First-principles data

scalar-relativistic ωB97M-V gives an isolated pair of neutral N and Nb atoms (lowest electronic state found, relative to the separate atoms) (remark: not checked against measurements) an interatomic potential energy U(r) at r = 0.15 Å of 9481.2 eV, an interatomic potential energy U(r) at r = 0.2 Å of 5566.7 eV, an interatomic potential energy U(r) at r = 0.25 Å of 3563.9 eV, an interatomic potential energy U(r) at r = 0.3 Å of 2348.7 eV, an interatomic potential energy U(r) at r = 0.35 Å of 1598.3 eV and an interatomic potential energy U(r) at r = 0.4 Å of 1123.6 eV.

HSE06 on r2SCAN+rVV10 geometries predicts that Ta in place of Al at the 180° domain wall on (10-10) in wurtzite AlN (the zigzag inversion boundary IDB*, charge +2, one defect per 185 Å² of wall, wall moving held flat) (remark: not checked against measurements; uncorrected for its images' field, which can attract the wall) has an easier-direction activation barrier for a domain-wall step across the defect of 5.055 eV, a barrier to the wall stepping through the defect in the less favorable direction of 5.227 eV, an overall energy barrier for the domain wall to pass the defect, easier direction of 6.061 eV and an overall energy barrier for the domain wall to pass the defect, harder direction of 6.061 eV.